Simulation summary

HSE06 hybrid DFT gives HgCd2S2Se (R3m, no. 160) a density of 5.873 g/cm³, a mean distance to the nearest neighbour of 2.574 Å, a lattice constant a of 4.234 Å, a lattice constant c of 31.07 Å and a mean distance from the Cd site to its 4 nearest neighbours of 2.579 Å.

MACE-MPA-0 (machine-learned potential) gives Sc6In2O (Fm-3m, no. 225) a lowest optical phonon at the zone centre (negative if imaginary) of 100.8 cm⁻¹.

WC predicts that YGa3 (Pm-3m) has a density of states within about 0.2 eV of the Fermi level of 0.410 states/eV per atom and a mean Fermi velocity of 7.580 10⁵ m/s.

HSE06+BSE predicts that MgInGaO4 (R3m, no. 160) ((0001) biaxial strain, ε_∥ = -3%, ε_⊥ = 0) has a binding energy of the lowest direct exciton of 0.446 eV and a refractive index at 589 nm with excitons of 1.929.

Experimentally, unstrained CuSbS2 (Pnma) has a smallest direct gap of 1.6 eV (300 K, optical absorption). HSE06 hybrid DFT gives chalcostibite CuSbS2 (+0.5% uniaxial strain parallel to [001]) a calculated smallest direct gap of 1.611 eV.

DFT (PBEsol) predicts that Au3Sn6BiSb2 (C2/m) (+1.5% uniaxial strain along [001]) has a density of states within about 0.4 eV of the Fermi level of 0.478 states/eV per atom.

MACE-MPA-0+D3(BJ) (machine-learned potential) gives SrNb2O6 (C2/m, no. 12) a formation energy of -2.96 eV per atom.

r2SCAN meta-GGA gives LaAg2Sn2 (I4/mmm, no. 139) a resistivity times mean free path, ρλ (along c) of 27.70 10⁻¹⁶ Ω m².

DFT-LDA gives Li2SnO3 (Cmmm, no. 65) (+1.2% uniaxial strain parallel to [100]) an energy relative to the unstrained cell of 1.157 meV/atom and a uniaxial stress, positive in tension of 2.937 GPa.

DFT-LDA gives Sn4S5Se3 (P3m1, no. 156) a volume of 22.9 Å³ per atom.

PET-OMat-S (machine-learned potential) gives SrPbSe2 (P4/mmm, no. 123) a shear modulus (Hill average) of 25.11 GPa, a Young's modulus (Hill average) of 62.81 GPa, an elastic constant C11 of 73.90 GPa, an elastic constant C12 of 37.87 GPa, an elastic constant C13 of 13.11 GPa and an elastic constant C33 of 102.2 GPa.

DFT (PBEsol) gives Ta5NbCd3Ag (Amm2, no. 38) a density of states within about 0.4 eV of the Fermi level of 0.550 states/eV per atom, a shear modulus (Hill average) of 64.98 GPa, a Young's modulus (Hill average) of 168.6 GPa, a highest zone-centre vibration of the computed cell of 238.8 cm⁻¹, an energy of mixing from Ta6Cd3Ag and Nb6Cd3Ag in the Amm2 structure of 1.873 meV/atom and a Poisson's ratio (Hill average) of 0.297.